Computed values

Compound	Case	Method	Remark	Result
hydroxylated (101) face of α-cristobalite SiO2 with 4.9 OH nm⁻² present as single silanols	band of the O-H stretch of hydrogen-bonded OH bonded to Si (the 2nd highest in wavenumber of 4 such; one mode per cell) at the reacting site before the step Si-O-H* + HfCl4 → Si-O-HfCl3* + HCl (earlier: SiCl4 binds at O-H and loses Cl as HCl, then H2O replaces the grafted group's Cl with OH, releasing HCl (three times)), computational cell 1.6 nm² in area	r²SCAN+rVV10	-	mean length of the stretching bonds 0.974 Å; Cartesian force constant between the bond's two atoms (along the bond) 43.6 eV/Å²; hydrogen-bond length from H to O 1.92 Å
HfO2(-111) (monoclinic, hydroxylated, terminal OH 2.3/nm², bridging OH 2.3/nm²)	band of the Mo-O stretch of O bonded to three Hf and Mo (mixed with the Mo-O stretch of OH bonded to Hf and Mo; Hf-O stretch of O bonded to three Hf and Mo; one mode per cell) at the reacting site after the step O-MoF5* + H2O → O-MoF4(OH)* + HF (earlier: MoF6 binds at O-H and loses F as HF), computational cell 1.3 nm² in area	r²SCAN+rVV10	other bonds also changed, which the equation doesn't show; the product may have lower forms	mean length of the stretching bonds 2.031 Å; Cartesian force constant between the bond's two atoms (along the bond) 6.2 eV/Å²; share of the named motion in the band 35 %
amorphous Si3N4 surface carrying 4.3 × 10¹⁴ NH2/cm² and 4.3 × 10¹⁴ NH/cm²	band of the symmetric N-H stretch of hydrogen-bonded NH2 bonded to Si (one mode per cell) at the reacting site after the step N-H* + SiMe3(NMe2) → N-SiMe3* + HNMe2, computational cell 1.2 nm² in area	DFT (PBEsol)	one small patch, and a learned potential made the glass; the product may have lower forms	mean length of the stretching bonds 1.030 Å
otherwise H-covered Ge(110)	band of the Ge-H stretch of GeH bonded to three Ge (one mode per cell) beside the reacting site before the step SiH2Cl2(g) → SiHCl2* + H* (at two bonded surface atoms (bare Ge and bare Ge)), 1.4 nm² cell	rev-vdW-DF2	-	mean length of the stretching bonds 1.566 Å